Computed values

1. Rb3NiPu2O9 in P-3m1: r2SCAN+U energy above the hull (EAH) 104 meV per atom, mass density 7.22 g/cm3, formation energy E_f calculated with spin–orbit coupling (SOC) -2.321 eV per atom